First-principles data

the gas-phase dissociative ionization e⁻ + n-C5H12 → CH3CH2CHCH2CH3⁺ + H + 2 e⁻ (parent molecule: pentane) was studied in r2SCAN-D4//ωB97X-D3(BJ), where its 0 K thermochemical threshold energy equals 11.06 eV.
Within PBE0-D3(BJ)//ωB97X-D3(BJ), the H-loss channel forming IrCl3⁻ in DEA to gaseous IrHCl3 (remark: not checked against measurements; a ground state's spin is unsure) is found to have a 0 K thermochemical threshold energy of -0.68 eV.
the gas-phase ion-pair formation e⁻ + ZrCpCl3 → ZrCpCl2⁺ + Cl⁻ + e⁻ was studied in B2GP-PLYP-D3(BJ)//ωB97X-D3(BJ) (remark: not checked against measurements), where its 0 K thermochemical threshold energy equals 8.14 eV.
the H-loss channel forming HCO⁻ in DEA to gaseous HCHO was studied in B2GP-PLYP-D3(BJ)//ωB97X-D3(BJ) (remark: not checked against measurements), where its 0 K thermochemical threshold energy equals 3.42 eV.
Within ωB97M-V//ωB97X-D3(BJ), the gas-phase dissociative ionization e⁻ + PH2(SiMe3) → PH(SiMe3)⁺ (rearranged) + H + 2 e⁻ (remark: not checked against measurements) is found to have a 0 K thermochemical threshold energy of 10.54 eV.
the gas-phase dissociative ionization e⁻ + Ga(O)Me → GaMe⁺ + O + 2 e⁻ was studied in B2GP-PLYP-D3(BJ)//ωB97X-D3(BJ) (remark: not checked against measurements), where its 0 K thermochemical threshold energy equals 12.24 eV.
Within CCSD(T)//ωB97X-D3(BJ), O⁺ fragment ion production via e⁻ + LaOBr → LaBr + O⁺ + 2e⁻ in the gas phase (remark: not checked against measurements; a ground state's spin is unsure) is found to have a 0 K thermochemical threshold energy of 21.28 eV.
Within PBE0-D3(BJ)//ωB97X-D3(BJ), the gas-phase dissociative ionization e⁻ + PdCl2(PMe3) → PdCl(PMe3) + Cl⁺ + 2 e⁻ (remark: not checked against measurements) is found to have a 0 K thermochemical threshold energy of 16.27 eV.
the gas-phase dissociative electron attachment e⁻ + MoEtCl3 → MoCl3 + C2H5⁻ was studied in B2GP-PLYP-D3(BJ)//ωB97X-D3(BJ) (remark: not checked against measurements), where its 0 K thermochemical threshold energy equals 2.63 eV.
Within ωB97M-V//ωB97X-D3(BJ), the gas-phase dissociative ionization e⁻ + Ru(CO)3(PF3) → Ru(CO)3⁺ + PF3 + 2 e⁻ (remark: not checked against measurements; far from the other functionals) is found to have a 0 K thermochemical threshold energy of 8.84 eV.
Within PBE0-D3(BJ)//ωB97X-D3(BJ), the gas-phase ion-pair formation e⁻ + Pt(CO)2(SMe2) → Pt(CO)2⁻ + Me2S⁺ + e⁻ (remark: not checked against measurements) is found to have a 0 K thermochemical threshold energy of 8.22 eV.
Within PBE0-D3(BJ)//ωB97X-D3(BJ), the gas-phase dissociative ionization e⁻ + SiEtCl3 → SiEtCl2⁺ + Cl + 2 e⁻ (remark: not checked against measurements) is found to have a 0 K thermochemical threshold energy of 11.89 eV.
the gas-phase dissociative ionization e⁻ + Zn(OH)(iPr-amd) → Zn(iPr-amd) + OH⁺ + 2 e⁻ (iPr-amd: N,N'-diisopropylacetamidinato) was studied in ωB97M-V//ωB97X-D3(BJ) (remark: not checked against measurements), where its 0 K thermochemical threshold energy equals 17.26 eV.
gas-phase dissociative attachment (e + CF3CH2CH3 → C2H5⁻ + CF3) (parent molecule: 1,1,1-trifluoropropane) was studied in ωB97M-V//ωB97X-D3(BJ) (remark: not checked against measurements), where its 0 K thermochemical threshold energy equals 4.61 eV.
Within PBE0-D3(BJ)//ωB97X-D3(BJ), the gas-phase dissociative electron attachment e⁻ + SiMe2(NEt2) → SiMe2⁻ + NEt2 (remark: not checked against measurements) is found to have a 0 K thermochemical threshold energy of 2.38 eV.
the reaction BH2I(g) + e⁻ → BH2(g) + I⁻(g) was studied in PBE0-D3(BJ)//ωB97X-D3(BJ) (remark: not checked against measurements), where its 0 K thermochemical threshold energy equals 0.75 eV.
the formation of the InI⁺/H⁻ ion pair in electron collisions with free InHI molecules was studied in CCSD(T)//ωB97X-D3(BJ) (remark: not checked against measurements), where its 0 K thermochemical threshold energy equals 8.87 eV.
the gas-phase ion-pair formation e⁻ + Hf(CH2Ph)Cl3 → HfCl3⁻ + CH2Ph⁺ + e⁻ was studied in PBE0-D3(BJ)//ωB97X-D3(BJ) (remark: not checked against measurements), where its 0 K thermochemical threshold energy equals 9.00 eV.
Within PBE0-D3(BJ)//ωB97X-D3(BJ), the gas-phase electron-impact dissociative ionization HfCl2(OH)2 + e⁻ → OH⁺ + HfCl2(OH) + 2e⁻ (remark: not checked against measurements) is found to have a 0 K thermochemical threshold energy of 18.54 eV.
the gas-phase dissociative ionization e⁻ + HfCl3(OiPr) → HfCl2(OiPr)⁺ + Cl + 2 e⁻ was studied in r2SCAN-D4//ωB97X-D3(BJ) (remark: not checked against measurements), where its 0 K thermochemical threshold energy equals 12.27 eV.
Within ωB97M-V//ωB97X-D3(BJ), the gas-phase dissociative electron attachment e⁻ + Hf(NMe2)(OH) → Hf(OH)⁻ + NMe2 (remark: not checked against measurements; an electronic state is unsure) is found to have a 0 K thermochemical threshold energy of 4.00 eV.
the gas-phase dissociative electron attachment e⁻ + SiMeBr2 → SiBr2⁻ + CH3 was studied in B2GP-PLYP-D3(BJ)//ωB97X-D3(BJ) (remark: not checked against measurements), where its 0 K thermochemical threshold energy equals 0.62 eV.
Within CCSD(T)//ωB97X-D3(BJ), the F-loss channel forming TiO⁻ in DEA to gaseous TiOF (remark: not checked against measurements; some of this molecule's thresholds have a large triples correction) is found to have a 0 K thermochemical threshold energy of 4.59 eV.
the gas-phase dissociative electron attachment e⁻ + ZnMe(SiMe3) → ZnMe⁻ + SiMe3 was studied in PBE0-D3(BJ)//ωB97X-D3(BJ) (remark: not checked against measurements), where its 0 K thermochemical threshold energy equals 2.03 eV.
the gas-phase dissociative electron attachment e⁻ + SnMe(OH) → Sn(OH) + CH3⁻ was studied in PBE0-D3(BJ)//ωB97X-D3(BJ) (remark: not checked against measurements), where its 0 K thermochemical threshold energy equals 2.48 eV.
Within ωB97M-V//ωB97X-D3(BJ), the gas-phase dissociative electron attachment e⁻ + Co(EtCp)2 → Co(EtCp)⁻ + EtCp (remark: not checked against measurements) is found to have a 0 K thermochemical threshold energy of 2.99 eV.
the gas-phase dissociative electron attachment e⁻ + InCl3(NHMe2) → InCl2(NHMe2)⁻ + Cl was studied in ωB97M-V//ωB97X-D3(BJ) (remark: not checked against measurements), where its 0 K thermochemical threshold energy equals 1.42 eV.
the gas-phase dissociative ionization e⁻ + SeH(NMe2) → Se(NMe2) + H⁺ + 2 e⁻ was studied in ωB97M-V//ωB97X-D3(BJ) (remark: not checked against measurements), where its 0 K thermochemical threshold energy equals 16.17 eV.
Within r2SCAN-D4//ωB97X-D3(BJ), the gas-phase dissociative ionization e⁻ + Ir(CNMe) → Ir + CNMe⁺ + 2 e⁻ (CNMe: methyl isocyanide) (remark: not checked against measurements) is found to have a 0 K thermochemical threshold energy of 14.17 eV.
the gas-phase ion-pair formation e⁻ + FeO2 → FeO⁺ + O⁻ + e⁻ was studied in r2SCAN-D4//ωB97X-D3(BJ) (remark: not checked against measurements; a ground state's spin is unsure), where its 0 K thermochemical threshold energy equals 11.81 eV.
Within PBE0-D3(BJ)//ωB97X-D3(BJ), the reaction CFI3(g) + e⁻ → CFI2(g) + I⁻(g) (remark: not checked against measurements) is found to have a 0 K thermochemical threshold energy of -1.23 eV.
the reaction Zr(SH)4(g) + e⁻ → Zr(SH)3⁺(g) + SH(g) + 2e⁻ was studied in B2GP-PLYP-D3(BJ)//ωB97X-D3(BJ) (remark: not checked against measurements), where its 0 K thermochemical threshold energy equals 10.83 eV.